Calculated properties

orthorhombic Sr6PdZn5 in #65
functional: r2SCAN meta-GGA
volume-specific absorption cross-section σ_abs/V of a small sphere in H₂O (400–700 nm): 36 μm²/μm³
volume-specific absorption cross-section σ_abs/V of a small sphere in H₂O (700–1350 nm): 7.3 μm²/μm³

tetragonal ordered ScSb0.8As0.2 in #139
functional: r2SCAN meta-GGA
mean Sc Bader volume: 12.1 Å3
mean Sb Bader volume: 37.7 Å3
mean As Bader volume: 33.7 Å3